Simulation summary

Formula	Symmetry	System	Method	Result	expt.
TlSc2AsS2	P-3m1	-	r2SCAN	ρ 5.34 g/cm^3; formation energy with respect to competing phases 7 meV atom⁻¹; cohesive energy per atom 4.74 eV per atom	-
SrSn3S4	Cmc21, orthorhombic	-	r2SCAN	ρ 4.60 g/cm^3; formation energy with respect to competing phases 11 meV atom⁻¹; cohesive energy per atom 3.90 eV per atom	-
Ti3Nb7Ge6	P-62m, hexagonal	-	r2SCAN	ρ 7.58 g/cm^3; cohesive energy per atom 5.70 eV per atom; N(E_F) 0.58 per eV per atom	-
LaRhSb	F-43m, cubic	-	r2SCAN	ρ 7.82 g/cm^3; formation energy with respect to competing phases 130 meV atom⁻¹; cohesive energy per atom 4.94 eV per atom; N(E_F) 1.74 per eV per atom	-
MgZrTeO6	P312	-	r2SCAN	ρ 5.19 g/cm^3; cohesive energy per atom 5.27 eV per atom	-
LiMg2Ga	Fm-3m, cubic	-	r2SCAN	ρ 2.88 g/cm^3; formation energy with respect to competing phases 2 meV atom⁻¹; cohesive energy per atom 2.16 eV per atom; N(E_F) 0.21 per eV per atom	-
C15 GdPt2	-	-	r2SCAN	ρ 16.08 g/cm^3; cohesive energy per atom 6.27 eV per atom; N(E_F) 0.48 per eV per atom	-
Y2SnI2	R-3m, rhombohedral	-	optB86b-vdW	ρ 5.31 g/cm^3; N(E_F) 0.178 per eV per atom	-
MgGa2GeO6	R3, rhombohedral	-	r2SCAN+rVV10	ρ 5.78 g/cm^3; formation energy with respect to competing phases 31 meV atom⁻¹; cohesive energy per atom 5.16 eV per atom	-
LuZrF7	P-421m, tetragonal	-	r2SCAN	ρ 4.89 g/cm^3; formation energy with respect to competing phases 53 meV atom⁻¹; cohesive energy per atom 5.94 eV per atom	-
YZr2Ta3W4	P4/mmm, tetragonal	-	r2SCAN	ρ 13.03 g/cm^3; cohesive energy per atom 7.11 eV per atom; N(E_F) 0.673 per eV per atom	-
KCuMn2O6	P-31m, trigonal	-	r2SCAN+U	ρ 3.75 g/cm^3; formation energy with respect to competing phases -52 meV atom⁻¹	-
WTeSe	P-3m1	-	r2SCAN+D4	ρ 9.29 g/cm^3; formation energy with respect to competing phases 50 meV atom⁻¹	-
CaRuSi3	I4mm, tetragonal	spin-restricted	r2SCAN	ρ 4.37 g/cm^3; cohesive energy per atom 4.97 eV per atom; N(E_F) 0.39 per eV per atom	-
LaRhIn	P-62m, hexagonal	-	r2SCAN	ρ 8.49 g/cm^3; formation energy with respect to competing phases 14 meV atom⁻¹; cohesive energy per atom 4.73 eV per atom; N(E_F) 0.79 per eV per atom	-
Cs2BaW2O8	R-3m, rhombohedral	-	r2SCAN	ρ 5.75 g/cm^3; cohesive energy per atom 5.84 eV per atom	-
AcSi2P2N7	Pmn21, orthorhombic	-	r2SCAN	ρ 5.24 g/cm^3; cohesive energy per atom 5.66 eV per atom	-
LaSF (lanthanum fluoride sulfide)	P4/nmm, tetragonal	-	r2SCAN+rVV10	ρ 5.57 g/cm^3; formation energy with respect to competing phases -49 meV atom⁻¹; cohesive energy per atom 6.23 eV per atom	density 5.581 g/cm³ (tetragonal PbFCl type, X-ray density)
SrAgSF	P4/nmm, tetragonal	-	r2SCAN	ρ 5.43 g/cm^3; formation energy with respect to competing phases -16 meV atom⁻¹; cohesive energy per atom 4.39 eV per atom	-
Th2CN	R-3m, rhombohedral	-	r2SCAN	ρ 11.05 g/cm^3; formation energy with respect to competing phases -21 meV atom⁻¹; cohesive energy per atom 7.17 eV per atom; N(E_F) 0.31 per eV per atom	-
rhombohedral BiAlO3	-	-	r2SCAN+D4	ρ 8.57 g/cm^3; formation energy with respect to competing phases 38 meV atom⁻¹	density 8.201 g/cm³ (perovskite, from unit-cell volume)
CsIr2P2	I4/mmm, tetragonal	-	PBE	ρ 8.40 g/cm^3; cohesive energy per atom 5.13 eV per atom; N(E_F) 0.24 per eV per atom	-
AcZrN2	P4/nmm, tetragonal	-	r2SCAN	ρ 8.23 g/cm^3; formation energy with respect to competing phases 80 meV atom⁻¹; cohesive energy per atom 6.23 eV per atom; N(E_F) 0.27 per eV per atom	-
BaMn2Al9	P6/mmm	-	r2SCAN	ρ 3.62 g/cm^3; formation energy with respect to competing phases 36 meV atom⁻¹; cohesive energy per atom 3.62 eV per atom; N(E_F) 0.26 per eV per atom	-
V12B16H	Cmm2, orthorhombic	-	r2SCAN	ρ 5.47 g/cm^3; cohesive energy per atom 6.25 eV per atom; N(E_F) 0.411 per eV per atom	-
Rb3Cd2Br2F5	I4/mmm, tetragonal	-	PBEsol	ρ 4.75 g/cm^3	-
Cs4PbCl6	R-3c, rhombohedral	-	r2SCAN+rVV10	ρ 3.89 g/cm^3; formation energy with respect to competing phases -1 meV atom⁻¹; cohesive energy per atom 3.39 eV per atom	-
BaCa(NO3)4	I-4, tetragonal	-	r2SCAN	ρ 2.94 g/cm^3; cohesive energy per atom 4.33 eV per atom	-
hexagonal Laves phase zirconium dialuminide	-	-	r2SCAN	ρ 4.57 g/cm^3; cohesive energy per atom 4.90 eV per atom; N(E_F) 0.302 per eV per atom	density 4.561 g/cm³ (X-ray density)
Li2BaO2	Pnma, orthorhombic	-	r2SCAN	ρ 4.86 g/cm^3; formation energy with respect to competing phases 83 meV atom⁻¹; cohesive energy per atom 4.39 eV per atom	-
LaIn3	Pm-3m, cubic	-	r2SCAN+rVV10	ρ 7.55 g/cm^3; formation energy with respect to competing phases -41 meV atom⁻¹; cohesive energy per atom 3.64 eV per atom; N(E_F) 0.57 per eV per atom	-
Pd2B	I4/mcm, tetragonal	-	PBE	ρ 10.34 g/cm^3; formation energy with respect to competing phases 189 meV atom⁻¹; cohesive energy per atom 4.64 eV per atom; N(E_F) 0.40 per eV per atom	Pd2B (orthorhombic, Pnnm): density 9.93 g/cm³ (theoretical density)